First-principles data

With EAM (force field), we obtain for Cu₆AgCo [P2/m] a lowest optical phonon at the zone centre (negative if imaginary) of 45.34 cm⁻¹.